DFT results

r²SCAN+rVV10 gives iron titanium silicide (FeTi₂Si₂) (Immm) (remark: doubtful: it includes the strain energy of another functional's geometry) an E_form of -0.6 eV per atom.